pristine Cu(111), surface Cu atom (bonded to 9 Cu, and to Br of the adsorbate; level with the adsorbate-free surface's top heavy atom; one of 4 alike) beside intact adsorbed ZrBr4, surface concentration Γ = 1.14 nm⁻²
functional: PBEsol ΔSCF on r2SCAN+rVV10 geometries
remark: its lab check passed, but had no case like this
binding energy Eb of the copper 2p3/2 level with respect to the Fermi energy after calibration to one experimental line: 932.62 eV
Cu 2p3/2 chemical shift referenced to the substrate's own Cu 2p3/2 line: -0.19 eV